Calculated properties

Formula & Space group & Case & Theory & Result \\
\hline
Ni3Te4 & C2/m & - & PBEsol & formation energy -0.26 eV per atom \\
GdSH & P4/nmm & at p = 2 GPa & WC & largest atomic spin magnetic moment 6.945 Bohr magnetons \\